At the r2SCAN meta-GGA level, orthorhombic SrRhCd2 [Cmcm, orthorhombic] shows a field gradient Vzz (Sr) of 5.48 ×10²¹ V/m², a field gradient's asymmetry (Sr) of 0.73, a quadrupole coupling size (Sr) of 40.4 MHz, a highest NQR line (Sr) of 6.44 MHz, a field gradient Vzz (Rh) of 3.13 ×10²¹ V/m² and a field gradient's asymmetry (Rh) of 0.14. At the r2SCAN+rVV10 shifted to the HSE06 gap level, orthorhombic ScI2Br [Immm, orthorhombic] shows a calculated onset above band gap of 0.37 eV, an onset of direct absorption at 10 per μm of 3.30 eV, a direct absorption at 589 nm of 0.00 per μm and an efficiency of an ideal solar cell 0.5 μm thick by direct absorption of 5.1 %.